Calculated properties

We ran r2SCAN+SOC on the (110) surface of V2MoPd (P4/mmm) (10.8 Å film) and found that its surface energy σ is 2.29 J/m².

When an ultrathin sheet of ZrMo2Se4Te2 (Cm) (2 ML) is calculated with DFT-LDA, the N(E) within ~0.2 eV of E_F is 0.482 states/eV per atom.